Calculated properties

Compound & Space group & System & Theory & Average outward relaxation of the first-neighbor shell around the defect [Å] & Displacement d$_{max}$ of the most displaced host atom [Å] \\
\hline
B-type Sc2O3 & C2/m & neutral Sc vacancy (site 3 of 3), 45-atom cell & DFT (PBE) & 0.177 & 0.302 \\